Simulation summary

We ran DFT-r2SCAN on bicrystal of bcc Mo with interstitial C at the asymmetric Σ33 33.6° boundary ($\bar{2}$ $\bar{1}$3 5)∥($\bar{3}$ $\bar{3}$ 2) (site ranked 72 of 76 from the most stable by a learned potential, 0.72 solute atoms per nm²) (remark: not checked against measurements) and found that its energy change on moving the solute from its most stable site in bulk Mo to this site (negative if bound) is 0.01 eV.